formula & space group & theory & electron mass 3° off the a-axis [m_e] & electron effective mass along [010] [m_e] & effective electron mass at 3° to the ab-plane normal [m_e] \\
\hline
monoclinic C11H15ClN2O2 & P21/m & r2SCAN+rVV10 & 4.1 & 7.2 & 25 \\